Crystal & Space group & Case & Functional & Remark & Result \\
\hline
reaction Al(CH3CH(CH2)CH3)3Cl* + NiCl* → Al(CH3CH(CH2)CH3)2Cl* + Ni(CH3CH(CH2)CH3)Cl* on Al/Ni-terminated NiAl(110) & - & - & rev-vdW-DF2 & this method missed its lab check; only an estimate, as no saddle converged & E$_{a}$ relative to separately adsorbed reactants 0.26 eV \\
Ir(111) slab with a p(2×2) array of O adatoms in threefold fcc positions (¼ monolayer) & - & Zr atom (bonded to 4 N, and to O and Ir of the surface) of intact adsorbed Zr(NMe2)4, coverage 0.98 × 10¹⁴ cm⁻² & PBEsol ΔSCF on r²SCAN+rVV10 geometries & its lab check passed, but had no case like this; its calibration, in a metal, may not carry over; less sure for a transition metal in a compound & Zr 3d5/2 BE (vs. E$_{F}$, one-point calibration to experiment) 179.90 eV \\
aqueous [Co(C3H2O4)2(H2O)2]²⁻ & - & octahedral, quartet, ligand bound by 4 carboxyl O; ligand, in any protonation state: malonate & ωB97M-V/SMD//B3LYP-D4 with no outer waters & - & energy of the highest occupied molecular orbital -9.074 eV; LUMO energy (may be a diffuse state) 0.759 eV; ΔG$_{solv}$ (implicit solvent) -844.6 kJ/mol; dipole moment (origin at the center of mass) 14.96 D \\
gaseous ZrOBr⁻ & - & singlet, anion of: bromooxozirconium & r²SCAN-D4//ωB97X-D3(BJ) & - & electronic energy of the triplet state with respect to the singlet state 0.07 eV \\
amorphous mixed oxide of indium, gallium and zinc in the atomic proportions 1:1:2 & - & O atom (bonded to 1 Ga and 3 Zn; 2.60 Å from the defect) at interstitial H (charge +1; as a hydroxyl; nearest metals Ga at 2.3 Å, Zn at 2.4 Å, Zn at 2.5 Å, Zn at 2.6 Å and In at 3.1 Å) & r2SCAN meta-GGA & not checked against measurements; a learned potential made the glass; without the cell's charged background, about 0.2 eV higher per unit of positive charge; with the core hole its sign may differ & initial-state O 1s binding energy relative to the average for oxygen in the defect-free film 0.13 eV; ΔE$_{B}$(O 1s, initial state) with respect to the same site in the defect-free cell 0.21 eV \\
tetragonal (P42/nmc) Hf$_{0.5}$Zr$_{0.5}$O$_{2}$ co-doped with 3.12 at.% Y and 3.12 at.% Ta (cation basis) & - & fully relaxed, single Hf$_{15}$Zr$_{15}$YTaO$_{64}$ SQS & DFT-LDA & the same calculation in r2SCAN+rVV10 missed its lab check; functionals disagree widely & mean static relative permittivity at constant strain 51.1; lowest principal low-frequency permittivity at constant strain, electronic plus ionic 19.8; intermediate principal value of the clamped static dielectric tensor 64.2; highest principal component of the static clamped-strain permittivity 69.3 \\
gas-phase dissociative electron attachment e⁻ + Sb(OEt)3 → Sb(OEt)2 + OEt⁻ & - & - & PBE0-D3(BJ)//ωB97X-D3(BJ) & not checked against measurements & thermodynamic energy threshold E$_{thr}$ at 0 K 1.58 eV \\
Ru(0001) slab with an ordered (2×2) overlayer of O adatoms in threefold hcp positions (¼ monolayer) & - & surface O atom (bonded to Ru, and to C of the adsorbate; 1.0 Å above the adsorbate-free surface's top heavy atom) beside reacted hexafluorobutadiene (split into F (on Ru) and C4F5 (on O and Ru)), coverage 0.99 × 10¹⁴ cm⁻² & PBEsol ΔSCF on r²SCAN+rVV10 geometries & its lab check passed, but had no case like this; other products may be lower & O 1s BE (vs. E$_{F}$, one-point calibration to experiment) 531.89 eV \\
bare Co(0001) surface & - & N atom (in C6H18N3Si; bonded to 2 C and Si, and to Co of the surface; one of 2 alike) of reacted SiH(NMe2)3 (split into C6H18N3Si (on Co) and H (on Co)), coverage 1.19 × 10¹⁴ cm⁻² & r²SCAN+rVV10 & other products may be lower & N-C bond distance 1.47 angstrom; N-Si bond distance 1.82 angstrom; nitrogen–cobalt bond distance to the surface 2.15 angstrom; z coordinate relative to the highest non-hydrogen atom of the slab without adsorbate 2.3 angstrom \\
the reaction Ti(C2H5)Cl3* + H* → TiCl3* + C2H6* on Al-terminated Al3Ti(110) & - & - & harmonic transition-state theory on r²SCAN+rVV10//rev-vdW-DF2 & the same calculation in rev-vdW-DF2 missed its lab check on barriers; may include the slab's own magnetism & common logarithm of the rate constant of the back reaction in s⁻¹ per site, at 300 °C and unit coverages 1.5 \\
zinc-blende GeSi & - & N replacing Ge, ordered approximant, uncharged defect, nitrogen relaxed out of the substitutional site, unpaired electrons: 1 & r2SCAN meta-GGA & - & nitrogen–silicon separation (3 closest Si atoms neighbouring N or its initial position) 1.84 angstrom; spring constant for stretching between nitrogen and each of the 3 closest silicon atoms adjacent to it or to its initial position 8.1 eV/Å²; N–Si distance (4th nearest Si among the neighbors of N and of its original site) 3.19 angstrom; stretching constant k(N–Si) for the 4th nearest Si among atoms neighboring N or its starting site 0.1 eV/Å² \\
unsupported (100) slab of rutile SnO$_{2}$ (space group P42/mnm) containing 3 cation layers & - & adsorbate-free & r²SCAN+rVV10 & this method missed its lab check & (d_1,2 − d$_{bulk}$)/d$_{bulk}$ for cation planes numbered from the surface (mean over both sides of the slab) 1.0 % \\
cleavage of the Si–H bond in the Si(OSiH$_{3}$)$_{3}$–H cluster model of native silicon oxide by NH$_{2}$O⁻ in aqueous solution & - & 3 extra explicit H2O, [etchant] = 1 M, associative pathway & LC-ωPBE-D3(BJ)/SMD//B3LYP-D4 & this method missed its lab check; the change with temperature is unreliable & log10(k$_{Eyring}$/s⁻¹) per bond at 80 °C with 1 mol/L etchant 4.7 \\
isolated system of one neutral sodium atom and one neutral scandium atom & - & lowest state identified, spin-unrestricted SCF & scalar-relativistic r²SCAN & - & ⟨S²⟩(R = 0.9 Å) 2.13; ⟨S²⟩(R = 1 Å) 1.00; ⟨S²⟩(R = 1.1 Å) 1.00; ⟨S²⟩(R = 1.2 Å) 1.01; ⟨S²⟩(R = 1.3 Å) 2.08; ⟨S²⟩(R = 1.4 Å) 2.07 \\
the gas-phase protolysis Cu(acac)2 + N2H4 → Cu(NH2NH)(acac) + Hacac & - & Hacac: acetylacetone (enol), acac: acetylacetonate & r²SCAN-D4//ωB97X-D3(BJ) & the same calculation in ωB97M-V missed its lab check on transition metals' reaction enthalpies & 298 K reaction enthalpy 77.1 kJ/mol \\
Si3H8 adsorbed on Si-terminated NbSi2(10-12) & - & - & rev-vdW-DF2 & this method missed its lab check on binding energies; some starts fell apart, so it may be short-lived & ΔG of adsorption at 200 °C and a pressure of 10 Pa, harmonic adsorbate model -0.13 eV; ΔG of adsorption at 300 °C and a pressure of 10 Pa, harmonic adsorbate model 0.18 eV; ΔG of adsorption at 400 °C and a pressure of 10 Pa, harmonic adsorbate model 0.49 eV \\
SiBr$_{2}$I$_{2}$(ads) on hex. MoSi$_{2}$(10$\bar{1}$1) (Si-term.) & - & - & detailed balance with unit sticking on rev-vdW-DF2 & this method missed its lab check on binding energies & log10 k$_{des}$ (s⁻¹) at 200 °C 11.0; log10 k$_{des}$ (s⁻¹) at 300 °C 12.1; log10 k$_{des}$ (s⁻¹) at 400 °C 12.8 \\
a free-standing (110) film of 4 cation layers cut from non-polar orthorhombic (Pbcn) HfO2 & - & indexed on a 4.9 × 5.7 × 5.2 Å cell, bare & r²SCAN+rVV10 & this method missed its lab check & (d_1,2 − d$_{bulk}$)/d$_{bulk}$ for cation planes numbered from the surface (mean over both sides of the slab) -0.6 %; (d_2,3 − d$_{bulk}$)/d$_{bulk}$ for cation planes numbered from the surface (mean over both sides of the slab) -0.6 % \\
clean (0001)-oriented α-Al$_{2}$O$_{3}$ surface & - & F atom (bonded to Al of the surface) of reacted CF2 (split into CF (on Al and O) and F (on Al)), coverage 0.73 × 10¹⁴ cm⁻² & r²SCAN+rVV10 & other products may be lower & fluorine–aluminum bond distance to the surface 1.65 angstrom; z coordinate relative to the highest non-hydrogen atom of the slab without adsorbate 2.4 angstrom \\
the reaction Ru(chd)(CO)3(g) + SiH3CH3(g) → RuSi(s) + chd(g) + 1/6 C6H6(g) + 3 CO(g) + 5/2 H2(g) & - & chd: 1,3-cyclohexadiene & RPBE//rev-vdW-DF2 & this method missed its lab check, putting depositions too far uphill & ΔE$_{el}$ for the reaction 2.06 eV; free energy of reaction, ΔG$_{r}$, at 200 °C and a partial pressure of 1 bar for each gas -1.23 eV; free energy of reaction, ΔG$_{r}$, at 300 °C and a partial pressure of 1 bar for each gas -1.83 eV; free energy of reaction, ΔG$_{r}$, at 400 °C and a partial pressure of 1 bar for each gas -2.43 eV \\
Al–N bond scission in aqueous Al(OH)$_{2}$(H$_{2}$O)-NHAl(OH)$_{2}$(H$_{2}$O), a molecular model of AlN, by H2O with the aid of NH$_{3}$ & - & 3 additional explicit water molecules, 1 M etchant, hydrolysis & ωB97M-V/SMD//B3LYP-D4 & this method missed its lab check; includes the metal's uptake of water; the metal may hold too few waters; forms with a further bridge, which can be much lower, were left out & electronic energy of the pre-reaction complex with respect to the separated reactants -113.0 kJ/mol; electronic energy of the transition state relative to the separated reactants (Al-N breaks and H transfer) -50.2 kJ/mol; electronic energy of the post-reaction complex with respect to the separated reactants -145.1 kJ/mol \\
isolated system of one neutral oxygen atom and one neutral barium atom & - & lowest electronic state found, head-on collision, vs. center-of-mass energy & scalar-relativistic PBE0 & not checked against measurements & r$_{min}$ at 1 eV 1.427 angstrom; r$_{min}$ at 3 eV 1.384 angstrom; r$_{min}$ at 10 eV 1.281 angstrom; r$_{min}$ at 30 eV 1.131 angstrom; r$_{min}$ at 100 eV 0.923 angstrom; r$_{min}$ at 300 eV 0.702 angstrom \\
otherwise Br-covered Si(001)-2×1 & - & reaction SiH2Cl2(g) → SiH2Cl* + Cl* (dissociative adsorption) at the two atoms of one dimer (bare Si and bare Si), 2.36 nm² cell & transition-state theory on rev-vdW-DF2//r²SCAN+rVV10 & r2SCAN+rVV10 missed its lab check on barriers & decadic logarithm of the rate per available site in 1/s, from the gas phase over the barrier, at 1 Torr and 400 °C 4.0; decadic logarithm of the rate per available site in 1/s, from the gas phase over the barrier, at 1 Torr and 600 °C 3.4; decadic logarithm of the rate per available site in 1/s, from the gas phase over the barrier, at 1 Torr and 800 °C 3.1; decadic logarithm of the rate per available site in 1/s, from the gas phase over the barrier, at 1 Torr and 1000 °C 2.9; log₁₀ of the first-order rate constant for reaction from the adsorbed state, in s⁻¹, at 400 °C 11.2; log₁₀ of the first-order rate constant for reaction from the adsorbed state, in s⁻¹, at 600 °C 11.5 \\
Mo & Im$\bar{3}$m & diffusion of interstitial C & PBEsol + harmonic transition-state theory on rescaled r²SCAN geometries and vibrations & the same calculation in r2SCAN missed its lab check on diffusivities & log10 diffusivity (m²/s, T = 100 °C) -25.1; log10 diffusivity (m²/s, T = 400 °C) -16.8; log10 diffusivity (m²/s, T = 800 °C) -13.0; apparent activation energy of the diffusion coefficient at 400 °C 1.37 eV; log10 of the diffusion pre-exponential factor D$_{0}$ (m²/s) at 400 °C -6.6 \\